Computed values

HSE06 predicts that the (0001) facet of trigonal YbAl$_{2}$Ge$_{2}$ (P-3m1) (6.7 Å thick) (remark: doubtful) has a computed bandgap of 0.59 eV.
PBEsol gives a (110) film of NbCu2 (about 10 Å thick ({100} on the underlying cubic axes), with Ag for the outermost Cu) a computed bandgap of 0.00 eV.
HSE06 gives the (100) facet of orthorhombic NbAu (Cmme) (7.2 Å thick) a computed bandgap of 0.00 eV.
HSE12 predicts that a (100) film of TaRu2Ge (about 8 Å thick (on the ordered crystal's own axes), with Fe for the outermost Ru) has a computed bandgap of 0.00 eV.
HSE06 gives the (110) facet of orthorhombic RbPS$_{3}$ (Immm) (5.4 Å thick) a computed bandgap of 3.23 eV.
HSE06 gives the (100) facet of monoclinic YCuSTe (P2$_{1}$/c) (12.4 Å thick) a computed bandgap of 1.16 eV.
HSE06 predicts that the (100) facet of monoclinic Ag$_{7}$In$_{3}$ (C2/m) (21.9 Å thick) has a computed bandgap of 0.00 eV.
HSE06 gives the (100) facet of tetragonal Ta$_{4}$Ru (I4/m) (10.8 Å thick) a computed bandgap of 0.00 eV.
PBEsol predicts that monoclinic Sc$_{3}$Ir$_{2}$Cu (P2/m) has a computed bandgap of 0.00 eV.
HSE06 predicts that In2SiS (P-4m2) has a computed bandgap of 0.76 eV.
GW (G0W0 from r²SCAN) gives the (010) facet of orthorhombic IrPTe (Pca2$_{1}$) (12.1 Å thick) a computed bandgap of 1.31 eV.
PBEsol predicts that the (110) surface of Mg5Hf3 (P4/mmm) (4.4 Å film) has a computed bandgap of 0.00 eV.
BEEF-vdW predicts that the (101) facet of tetragonal Zn$_{2}$SiO$_{4}$ (I-42m) (8.1 Å thick) has a computed bandgap of 2.75 eV. As measured, bulk Zn2SiO4 (willemite, R-3) has a band gap of 5.4 eV.
HSE06 predicts that the (100) facet of monoclinic In$_{6}$P$_{5}$As (C2) (18.8 Å thick) has a computed bandgap of 1.49 eV.
r2SCAN predicts that a (110) film of PdAl (~10 Å thick, outermost Al replaced by Ga) has a computed bandgap of 0.00 eV.
LAK predicts that a sheet of rhombohedral CrS$_{2}$ (R3m) (1-layer slab) has a computed bandgap of 0.99 eV.